{"compound": "adsorbate-free Mo(110)", "system": "band of the umbrella of CH3 bonded to Mo and Si (mixed with the antisymmetric deformation of CH3 bonded to Mo and Si; 3 modes per cell) at the reacting site after the step SiHMe3 → SiMe3* + H*, cell area 1.1 nm²", "method": "r2SCAN+rVV10", "remark": "not checked against measurements; the product may have lower forms", "infrared intensity (per cell, field normal to the surface) [km/mol]": 2.8}